Computed values

carbon substituted for silicon at the (114)[1-10] symmetrical tilt grain boundary in C11b-structured WSi$_2$, substituting on the most open Si site, one solute atom per 0.82 nm²; r²SCAN (remark: not checked against measurements); segregation energy relative to a substitutional site in bulk WSi$_2$ (negative = favorable segregation): -2.53 eV
F(ads) on Rh(111) predosed with N to 6.0 atoms per nm², 1.01 nm² cell; RPBE//rev-vdW-DF2 (remark: the same calculation in rev-vdW-DF2 missed its lab check on clean surfaces; the layer has a lower arrangement that the search missed); ΔE$_{ads}$ (negative for stable adsorption): -3.03 eV; change in adsorbate binding energy from the clean surface (positive = weakened, negative = strengthened): 0.19 eV
Ni2Si (Pnma), (110) surface, outer planes as cut: Ni/Ni/Si/Si at depths of 0.0/0.4/0.5/0.7 Å, axes: 5.0 × 3.7 × 7.0 Å; rev-vdW-DF2 (remark: not checked against measurements); work function φ: 5.00 eV [observed: Ni2Si (Pnma): work function = 4.94 eV]
CdTe (cadmium(II) telluride) (F-43m), Be replacing Cd at the coherent twin interface with (111) twin plane, a rotation twin, charge 0; HSE06 on r²SCAN geometries (remark: not checked against measurements); E$_{seg}$ at the site nearest the fault plane, negative for binding: 0.019 eV; minimum segregation energy among sites near the fault, negative if attractive: -0.003 eV
a-InGaZnO (In:Ga:Zn = 1:2:1), O atom (bonded to 1 In, 1 Ga and 1 Zn at 1.81 to 2.25 Å), defect-free, quenched sample 3; r²SCAN with semicore states (remark: such values missed their lab check; a learned potential made the glass; the sign means little, as η is near 1); ¹⁷O quadrupole coupling C_Q (eQV_zz/h): 4.24 MHz
polar orthorhombic (Pca21) Hf$_{0.5}$Zr$_{0.5}$O$_2$ with Ca on 3.12% of the cation sites and compensating vacancies on 1.56% of the O sites, clamped to the polar phase's (001) plane at -3% biaxial strain, in its own lowest orientation, one quasi-random Zr16Hf15CaO63 cell; r²SCAN (remark: not checked against measurements); total energy relative to the ferroelectric orthorhombic (Pca2_1) film: -60.2 meV per formula unit
AlH(CH3) adsorbed on Al-terminated θ-CuAl2(001); rev-vdW-DF2; net Bader charge of the adsorbate: 0.12 e; work-function difference between the surface with and without the adsorbate, one adsorbate per 1.46 nm²: 0.11 eV; maximum harmonic vibrational wavenumber of the adsorbate: 3017 cm-1
cation-terminated In$_{0.5}$Ga$_{0.5}$As(001)/Al$_2$O$_3$ heterostructure, mean line of the regular As atoms inside the In0.5Ga0.5As in a stack; PBEsol on HSE06 geometries (remark: one small model of the interface; the alloy is an ordered stand-in); atom-to-atom standard deviation σ of the As 3d chemical shift (initial state): 0.03 eV
gas-phase dissociative ionization e⁻ + SiMeI3 → SiI3⁺ + CH3 + 2 e⁻; PBE0-D3(BJ)//ωB97X-D3(BJ) (remark: not checked against measurements); thermodynamic energy threshold E$_{thr}$ at 0 K: 10.78 eV
gas-phase reaction [Ga(NMe2)3]2 → 2 Ga(NMe2)3; a collision-limit estimate on ωB97M-V//PBE0-D3(BJ) (remark: not checked against measurements); upper bound on log10(k∞/s⁻¹) at 200 °C: 2.4; upper bound on log10(k∞/s⁻¹) at 300 °C: 5.5; upper bound on log10(k∞/s⁻¹) at 400 °C: 7.6
rutile TiO$_2$ supercell (8 formula units) containing 2 interstitial Li plus 2 Y substituting for Ti, lowest arrangement found, stress-free, space group C2, the ideal rutile cell's axes a ≤ b; DFT-LDA (remark: not checked against measurements; functionals disagree on how polar it is; the cell is polar, so this may be a frozen ferroelectric's response; undoped rutile TiO2 comes out much too soft; includes local shifts around the defects); formal-charge ionic polarization: 9.8 μC/cm²
Fe (elemental iron) (Im-3m), 90° (pure edge) dislocation with a ⟨100⟩-type Burgers vector, Burgers vector ⟨100⟩, line along ⟨011⟩, glide plane (011), dipole array with cores 19 Å apart; RPBE (remark: not checked against measurements); dislocation core energy per unit length (core radius r$_c$ = b): 0.574 eV/Å; dislocation line energy (core + elastic): 1.222 eV/Å; prelogarithmic energy factor: 0.424 eV/Å; volume change per unit length of dislocation: 5.9 Å³/Å
SiMe3(NMe2) adsorbed on hydroxylated wurtzite ZnO(10-10), with 3.0 terminal OH, 3.0 bridging OH and 3.0 H2O per nm², coverage 0.75 per nm², intact; r²SCAN+rVV10 (remark: not checked against measurements); binding energy to the surface (negative if bound): -0.77 eV
a-InGaZnO (In:Ga:Zn = 4:1:1), O atom (bonded to 2 In and 2 Ga; 2.98 Å from the defect) at interstitial H (charge +1; as a hydroxyl; nearest metals In at 2.4 Å, In at 2.6 Å, In at 2.7 Å, Zn at 2.7 Å and In at 3.1 Å); r²SCAN (remark: not checked against measurements; a learned potential made the glass; without the cell's charged background, about 0.2 eV higher per unit of positive charge; with the core hole its sign may differ); initial-state O 1s core-level binding energy shift relative to the O average in the defect-free film: 0.05 eV; initial-state O 1s core-level shift (CLS) from the same atom's binding energy in the pristine structure: 0.12 eV
water-induced splitting of the Si–N linkage of SiH(OH)$_2$-NHSiH$_3$ (a molecular model of silicon nitride) in aqueous media, 3 further explicit waters, in pure water, direct path with no adduct; PBE0-D3(BJ)/SMD//B3LYP-D4 (remark: this method missed its lab check; ωB97M-V's Si-N barriers are far below those from measured etch rates); maximum Gibbs energy rise from the reactants or any minimum to a later transition state at 25 °C: 79.3 kJ mol⁻¹; common logarithm of the transition-state theory (TST) rate per bond per second in pure water at 25 °C: -1.1
ZnSe (zinc monoselenide); GGA-PBEsol; d_Zn–Se (4 nearest Se): 2.44 angstrom; k$_{stretch}$(Zn–Se) for the 4 nearest Se atoms: 4.1 eV/Å²
adsorbate-free Ru(0001), C atom (bonded to 4 C) of intact adsorbed tBuCOOH, coverage 0.99 per nm²; r²SCAN+rVV10; shortest C–C bond length: 1.51 angstrom; maximum C–C bond length: 1.54 angstrom; height above the topmost non-hydrogen atom of the adsorbate-free surface: 4.4 angstrom
hydrogenated amorphous silicon carbonitride (SiCN:H) with 39% H (modelled as Si36N22C28H54), one NH3 molecule, at one cell's lowest site, centred 2.51 Å from the nearest atom of the undisturbed glass, closest contact H to H 2.26 Å; rev-vdW-DF2 on r²SCAN+rVV10 geometries (remark: not checked against measurements; the glass is a bond-switching model); ΔE$_{sol}$ (free gas → dissolved state, negative if exothermic): -0.48 eV
3C-SiC (F-43m), B on C's site next to B on Si's site, in its lowest form at each charge; HSE (remark: not checked against measurements); thermodynamic transition level ε(0/-1) relative to the valence band maximum at a hydrostatic volumetric strain of -1.5%: 1.497 eV; thermodynamic transition level ε(0/-1) relative to the valence band maximum at a hydrostatic volumetric strain of +1.5%: 1.545 eV; charge transition level ε(0/-1) relative to the VBM at -2% biaxial strain in the (001) plane, most favorable defect orientation: 1.403 eV; charge transition level ε(0/-1) relative to the VBM at +2% biaxial strain in the (001) plane, most favorable defect orientation: 1.422 eV; Fermi level above E$_V$ at which the stable charge state changes between 0 and -1, for the lowest-energy defect orientation at -1% strain under uniaxial stress along [110]: 1.439 eV; Fermi level above E$_V$ at which the stable charge state changes between 0 and -1, for the lowest-energy defect orientation at +1% strain under uniaxial stress along [110]: 1.485 eV
amorphous In-Ga-Zn oxide (In:Ga:Zn = 2:2:1), Ga atom (bonded to 4 O at 1.81 to 1.90 Å), defect-free, quenched sample 2; r²SCAN with semicore states (remark: such values missed their lab check; a learned potential made the glass); quadrupole interaction constant C_Q of the ⁷¹Ga nucleus: 23.0 MHz
alpha-aluminum(III) oxide, Al-site vacancy (V$_{Al}$), charge +3, spin 2, about C1 symmetry, nucleus: O with 4 Al at 1.86 to 1.97 Å, 2.33 Å from the atom with the most spin; PBEsol on HSE06 geometries (remark: a lower, rearranged state exists; the state is in doubt; the ground state is unsure); ¹⁷O Fermi contact term: -3.51 MHz; ¹⁷O axial hyperfine parameter b with A∥ = a + 2b: -5.17 MHz; ¹⁷O C$_Q$: 2.81 MHz; N↑ − N↓ in the atom's Voronoi cell: 0.125 electrons
gaseous Rh(chd), name: (1,3-cyclohexadiene)rhodium; binary-encounter-Bethe (BEB) theory on Hartree-Fock orbitals with an ωB97M-V threshold (remark: not checked against measurements; Hartree-Fock's electronic state may differ from DFT's); k$_{iz}$ (Maxwellian, T$_e$ = 2 eV): 1.6e-15 m³/s; k$_{iz}$ (Maxwellian, T$_e$ = 3 eV): 7.9e-15 m³/s; k$_{iz}$ (Maxwellian, T$_e$ = 5 eV): 3.7e-14 m³/s; k$_{iz}$ (Maxwellian, T$_e$ = 10 eV): 1.6e-13 m³/s
slab model of the monoclinic ZrO$_2$ (110) surface (P21/c, free-standing, 8 cation layers), with 2 H2O taken up on each face per 39 Å² cell; r²SCAN+rVV10 (remark: not checked against measurements); effective coordination number in cation layer 1 from the surface, averaged over both faces: 6.4; effective coordination number in cation layer 2 from the surface, averaged over both faces: 6.8; effective coordination number in cation layer 3 from the surface, averaged over both faces: 6.7; effective coordination number in cation layer 4 from the surface, averaged over both faces: 6.7
SiHF adsorbate on IrSi(011) with Si termination, indexed with axes b < a < c; r²SCAN+rVV10//rev-vdW-DF2 (remark: the same calculation in rev-vdW-DF2 missed its lab check); formation energy E$_f$ with respect to gaseous HF, SiH$_4$ and H$_2$: -2.88 eV
amorphous indium zinc oxide with an atomic In:Zn ratio of 1:1, Zn atom (neighbours O at 1.90, 1.93, 1.94 and 2.05 Å; nearest metal Zn at 2.81 Å; 3.14 Å from the defect) at interstitial H (charge +1; as a hydroxyl; nearest metals Zn at 2.3 Å, Zn at 2.5 Å, In at 2.7 Å, Zn at 2.7 Å and In at 2.9 Å); HSE06 ΔSCF on r²SCAN geometries (remark: not checked against measurements; a learned potential made the glass; includes a lasting rearrangement of the glass; without the cell's charged background, about 0.2 eV higher per unit of positive charge); Zn 2p core-level binding energy shift relative to the Zn average in the defect-free film: 0.19 eV
Pd3Bi2S2 (C2/m), r2SCAN structure, axes c < b < a; PBEsol + Boltzmann transport with a constant relaxation time (remark: the same calculation in r2SCAN missed its lab check on Hall coefficients for a constant mean free path; so anisotropic that a polycrystal's value can lie far from the mean); direction-averaged initial slope dρ_H/dB of the ordinary Hall resistivity at 295 K (negative if electron-like): 4.32 ×10⁻¹⁰ m³/C
gas-phase reaction TiCl2(OiPr)2 → TiCl2(OiPr) + OiPr; a collision-limit estimate on ωB97M(2)//PBE0-D3(BJ) (remark: not checked against measurements); upper bound on log10(k∞/s⁻¹) at 200 °C: -25.0; upper bound on log10(k∞/s⁻¹) at 300 °C: -17.1; upper bound on log10(k∞/s⁻¹) at 400 °C: -11.5
VSi$_2$ (vanadium disilicide) (P6$_2$22), hydrogen displaced off-center from the silicon lattice site; r²SCAN (remark: another form has nearly the same energy); relaxation volume V$_{rel}$ calculated with a supercell of 243 lattice sites: -1.3 Å³; nearest defect atom–V distance: 1.71 angstrom; displacement of the H defect atom from its site center: 0.98 angstrom; Bader net charge of the hydrogen atom forming the defect: -0.50 e
clean In$_{0.5}$Ga$_{0.5}$P (110), reaction PH3(g) → PH2* + H* (dissociative adsorption; PH2 goes to the Ga atom and H to the P atom) at two bonded surface atoms (bare Ga and bare P), 1.36 nm² cell; r²SCAN+rVV10 (remark: one random arrangement of the alloy); change in activation energy on including ZPE, with the adsorbed state as the initial state: -0.11 eV; zero-point energy correction to the transition-state energy relative to the separated reactants: -0.04 eV; ZPE correction to the adsorption energy of the unreacted adsorbed state: 0.07 eV; zero-point energy correction to the reaction energy from the separated reactants to the product: 0.04 eV
tetragonal P42/nmc Hf$_{0.5}$Zr$_{0.5}$O$_2$ with Ba substituting 3.12% of the cation sites and charge-compensating vacancies on 1.56% of the O sites, clamped to the polar phase's (111) plane at -2% biaxial strain, in its own lowest orientation, one quasi-random Zr16Hf15BaO63 cell; r²SCAN+rVV10 (remark: this method missed its lab check; the tetragonal cell is distorted, and is tetragonal only on average); mean static k value at fixed strain: 27.8; static ε^S$_{33}$ in the film frame, fourfold axis at ~55° to the film normal: 29.6; smallest principal component of the clamped static dielectric tensor: 19.7; intermediate principal static dielectric constant (strain-clamped): 29.7; maximum principal value of the clamped static dielectric tensor (constant strain): 34.0
OH-terminated α-cristobalite SiO$_2$(101) bearing 4.9 single Si–OH groups per square nanometer, C atom (in C4H11HfO3; bonded to 3 H and C; one of 2 alike) of the adsorbed product of the step O-Hf(OEt)3* + H2O → O-Hf(OH)(OEt)2* + EtOH (earlier: Hf(OEt)4 monomer binds at O-H and loses OEt as EtOH), coverage 0.61 per nm²; HSE06 ΔSCF on r²SCAN+rVV10 geometries (remark: not checked against measurements; the product may have lower forms); core-level C 1s binding-energy shift (relative to C bonded to 3 H and C in gaseous Hf(OEt)4): -0.11 eV
oxygen vacancy with incorporated nitrogen near the interface between amorphous HfO$_2$ and the amorphous In$_2$O$_3$ beneath it, 2.4 Å into the amorphous In2O3 from interface 1; HISS (remark: one site in one model; the glass itself may hold the carrier; includes a wider rearrangement of the stack; the same calculation in HSE06 missed its lab check); +4/+2 trap level above the valence band edge of amorphous In$_2$O$_3$: 2.33 eV; +2/-1 trap level above the valence band edge of amorphous In$_2$O$_3$: 2.67 eV